Task: estimate the r²SCAN+rVV10 result for Sr2PtBr8 in C2/m, No. 12.
Answer: first-neighbor distance r(Pt–Br) 2.47 Å and first-neighbor distance r(Sr–Br) 2.94 Å

Task: estimate the DFT-HSE06 result for Tl3Cu2PdBr8 in P-3m1, No. 164.
Answer: largest absolute integrated magnetization in any Pd atomic sphere 0.70 μ_B

Task: estimate the DFT-r2SCAN result for La2AgSn2 in P4/mbm, No. 127.
Answer: average interband ε₂ between 800 and 2500 nm 20

Task: estimate the DFT-r2SCAN result for NaAlSeS in I2_12_12_1, No. 24.
Answer: mean Bader atomic volume of sodium 10.4 Å3, mean Bader atomic volume of aluminum 5.7 Å3, mean Bader atomic volume of selenium 42.9 Å3 and mean Bader atomic volume of sulfur 37.9 Å3

Task: estimate the r²SCAN+U result for NaTl2CeBr6 in P2_1/c, No. 14.
Answer: bromine 4p occupation number per atom 5.4 and centroid of the occupied Br 4p PDOS (E_VBM = 0) -2.27 eV

Q: What does r²SCAN+rVV10 give for C10H6Cl4CuF2N2 in P-1?
A: The average partial charge on copper by Bader partitioning is 1.05 e, the average partial charge on carbon by Bader partitioning is 0.37 e, the average partial charge on nitrogen by Bader partitioning is -1.29 e, the average partial charge on hydrogen by Bader partitioning is 0.15 e, the average partial charge on chlorine by Bader partitioning is -0.41 e and the average partial charge on fluorine by Bader partitioning is -0.69 e.

Q: What does r²SCAN+rVV10 give for SnGeSe3 in P-31m, No. 162?
A: The plasma energy ħω_p is 2.41 eV, the rms electron group velocity at E_F is 3.50 ×10⁵ m/s, the bulk resistivity × electron mean free path is 35.4 ×10⁻¹⁶ Ω m², the ħω_p,min is 2.37 eV, the largest principal value of ω_p is 2.47 eV and the electrical resistivity times electron mean free path (ρ·λ) for transport along the best axis is 31.0 ×10⁻¹⁶ Ω m².

Task: estimate the r²SCAN+rVV10 result for Bi2OSe2 in P4/nmm, No. 129.
Answer: ratio of bulk to shear moduli (K/G) 2.64, compressional wave velocity 3.45 km s⁻¹, transverse sound velocity 1.73 km s⁻¹, average sound velocity 1.94 km s⁻¹, Debye temperature 201 K and minimum lattice thermal conductivity 0.46 W/(m·K)

Task: estimate the DFT-r2SCAN result for VMo5Rh6 in Immm, No. 71.
Answer: average partial charge on vanadium by Bader partitioning 1.09 e, average partial charge on molybdenum by Bader partitioning 0.65 e and average partial charge on rhodium by Bader partitioning -0.73 e

Task: estimate the r²SCAN+rVV10 result for Cs3PaU2As6 in C2/m, No. 12.
Answer: volume per atom 32.6 A^3/atom

Q: What does DFT-r2SCAN give for MgAg3Ga7 in P3m1?
A: The Ag 4d partial density of states at the Fermi level per eV per Ag atom is 0.053, the Ga 4s partial density of states at the Fermi level per eV per Ga atom is 0.094 and the Ga 4p partial density of states at the Fermi level per eV per Ga atom is 0.34.

Q: What does DFT-r2SCAN give for PtSiS in P213?
A: The density of states effective mass for electrons is 6.3 m₀, the CB effective density of states at room temperature is 3.9e+20 cm^-3, the gap to the next-higher conduction band is 0.27 eV, the effective mass of a hole (m*_h) is 0.38 m₀, the density of states effective mass of holes is 2.2 m₀ and the effective density of states for holes at room temperature is 8.2e+19 cm^-3.